Simulation summary

[r²SCAN] Zn₅MgS₃Se₃ (space group P3m1), -1.2% biaxial strain in the (0001) plane: lattice strain Δd/d0 of the (0001) planes = 0.751 %
[r²SCAN+D3(BJ)] 4H(a)-tantalum(IV) selenide, -1% biaxial strain in the (0001) plane: lattice strain Δd/d0 of the (0001) planes = 0.292 %
[r²SCAN] Al₅In₂As₄P₃ (space group R3m), -0.5% biaxial strain in the (0001) plane: lattice strain Δd/d0 of the (0001) planes = 0.259 %
[r²SCAN] Ga₅InSb₆ (space group R3), -2% biaxial strain in the (0001) plane: lattice strain Δd/d0 of the (0001) planes = 0.768 %